Computed values

Within PET-MAD-S 1.6 (machine-learned potential), the (001) surface plane of Ca4Ir (space group I4_1/amd) (8.1 Å film) is found to have a surface energy per unit area of 0.56 J/m².

The (001) surface plane of ZrTaC2 (space group P4/nmm) (9.1 Å film) was studied in MACE-MPA-0 (machine-learned potential), where its surface energy per unit area equals 1.89 J/m².

Within r²SCAN+SOC, the (001) surface of K3WS4 (space group I-43m) (11.4 Å film) (remark: doubtful: it includes the strain energy of another functional's geometry) is found to have a surface energy per unit area of 0.26 J/m².

The (010) surface of Au3In4Sb2 (space group Immm) (7.0 Å film) was studied in r2SCAN (remark: doubtful: the cell's symmetry or starting geometry may have kept it from a lower structure), where its surface energy per unit area equals 0.49 J/m².

Within HSE06, the (010) surface plane of Cs2AuCuSe2 (space group C2/m) (5.4 Å film) is found to have a surface energy per unit area of 0.16 J/m².

Within r²SCAN+rVV10, the (110) surface plane of La4PdAg3 (space group P4/mmm) (13.2 Å film) is found to have a surface energy per unit area of 0.96 J/m².

Within HSE12s, the (100) surface of Cu2O (space group Cmcm) (11.0 Å film) (remark: doubtful: it includes the strain energy of another functional's geometry) is found to have a surface energy per unit area of 0.48 J/m².

The (101) surface plane of TiAu4 (space group I4/m) (6.7 Å film) was studied in SOGGA (remark: doubtful: it includes the strain energy of another functional's geometry), where its surface energy per unit area equals 1.89 J/m².

The (100) surface of Hf2MoZn2 (space group Cmmm) (7.3 Å film) was studied in rev-vdW-DF2 (remark: doubtful: it includes the strain energy of another functional's geometry), where its surface energy per unit area equals 2.02 J/m².

Within PBEsol, the (100) surface plane of alpha-Mg2C3 (15.8 Å film) is found to have a surface energy per unit area of 1.48 J/m².

Within r²SCAN+SOC, the (001) surface plane of SrPd2Sb (space group Pnma) (9.5 Å film) (remark: doubtful: it includes the strain energy of another functional's geometry) is found to have a surface energy per unit area of 0.98 J/m².

The (100) surface plane of Nb4N5 (space group I4/m) (13.7 Å film) was studied in HSE06 (remark: doubtful: it includes the strain energy of another functional's geometry), where its surface energy per unit area equals 1.97 J/m².